α-cristobalite SiO2(101) slab bearing 4.9 single silanols (≡Si-OH) per square nanometer of surface, band of the Si-O stretch of OH bonded to Si (mixed with the motion of the slab's own bonds; bend of OH bonded to Si; the higher in wavenumber of 2 such; 2 modes per cell) at the reacting site before the step O-MoCl4* + BEt3 → O-MoEtCl3* + BEt2Cl (earlier: MoCl5 binds at O-H and loses Cl as HCl), 1.6 nm² cell by r²SCAN+rVV10 → mean bond length ⟨r⟩ of the stretching bonds 1.623 Å, Cartesian IFC between the bonded atoms in the bond direction 27.1 eV/Å², relative weight of the specified vibration in the band 50 %